{"compound": "scission of Zr(C2H4)Br3* into ZrBr3* and C2H4* on Al-terminated ZrAl3 (110) in the D0₂₃ (ZrAl3-type) structure", "method": "rev-vdW-DF2", "remark": "this method missed its lab check", "activation energy from the adsorbed reactant [eV]": 0.88}
{"compound": "reaction CoCp2* → Co(cyclo[CCHCHCHCH])(Cp)* + H* on Co/Si-terminated CoSi(100) precovered with 1.9 (Cp) per nm²", "system": "1.56 nm² surface supercell", "method": "rev-vdW-DF2", "remark": "this method missed its lab check on clean surfaces' barriers", "activation energy from the adsorbed reactant [eV]": 0.21, "ΔΔE_TS (covered − clean, each vs. gas phase) [eV]": 0.02}
{"compound": "bond scission in RhCl(PF3)2* to give RhCl(PF3)* and PF3* on Rh(211) with a pre-existing NH adlayer of density 7.9 nm⁻²", "system": "1.78 nm² surface supercell", "method": "RPBE//rev-vdW-DF2", "remark": "an adsorbed state may be short-lived; it may split as it lands; the saddle has no imaginary mode on a rigid slab", "activation energy from the adsorbed reactant [eV]": 1.10}
{"compound": "reaction SiH2Cl2* → SiHCl2* + H* on Si-terminated TaSi2(10-12) precovered with 3.9 N(CH3)2 per nm²", "system": "1.53 nm² surface supercell", "method": "rev-vdW-DF2", "remark": "this method missed its lab check on clean surfaces' barriers; an adsorbed state may be short-lived; it may split as it lands; the layer rearranges into a higher form than its reference, and a lower one may exist; getting through the layer probably has a higher barrier", "activation energy from the adsorbed reactant [eV]": 0.20}
{"compound": "SiH3Cl* → SiH2Cl* + H* on I-precovered, Si-terminated tetragonal MoSi2(112) (5.6 I/nm²)", "system": "1.24 nm² surface supercell", "method": "optB88-vdW//rev-vdW-DF2", "remark": "the same calculation in rev-vdW-DF2 missed its lab check on clean surfaces' barriers; the surface itself rearranges; the layer rearranges into a higher form than its reference, and a lower one may exist; the search may have missed a lower arrangement of the layer", "activation energy from the adsorbed reactant [eV]": 1.26, "ETS − E(gas-phase reactant) [eV]": 0.97}
{"compound": "the reaction MoO2Br2* → MoO2Br* + Br* on Si-terminated Mo3Si(110) precovered with 17.7 Mo per nm²", "system": "1.35 nm² cell", "method": "RPBE//rev-vdW-DF2", "remark": "it may split as it lands", "activation energy from the adsorbed reactant [eV]": 0.01}
{"compound": "dissociation of adsorbed CH2ICH into adsorbed CH2CH and I on W(110)", "method": "RPBE//rev-vdW-DF2", "remark": "the saddle is mainly another motion than the bond's breaking", "activation energy from the adsorbed reactant [eV]": 0.02}
{"compound": "reaction Zr(cyclo[C(CH2)CHCHCHCH])(CH3O)(MeCp)(CH3)* → Zr(CH3O)(MeCp)(CH3)* + cyclo[C(CH2)CHCHCHCH]* on Si-terminated ZrSi2(021) (axes c < a < b)", "method": "optB88-vdW//rev-vdW-DF2", "remark": "the same calculation in rev-vdW-DF2 missed its lab check", "activation energy from the adsorbed reactant [eV]": 1.43}